Computed values

Within r2SCAN, Rh2Ti3V (Cmmm) is found to have a log moment slope with log volume of 4.28 and a hydrostatic bulk modulus of 179 GPa.
Ba4F14Zn3 (P-62m) was studied in r2SCAN, where its mean Bader basin volume (Ba) equals 22.9 Å³, its mean Bader basin volume (Zn) equals 9.4 Å³ and its mean Bader basin volume (F) equals 14.5 Å³.